{"compound": "monoclinic Sr2As2O2Te2Se", "space_group": "C2/m", "method": "PBEsol", "remark": "doubtful: the cell and its end members may not have kept one structure", "energy relative to the composition-weighted average of Sr2As2O2Te3 and Sr2As2O2Se3 in their C2/m forms [meV/atom]": -10.72}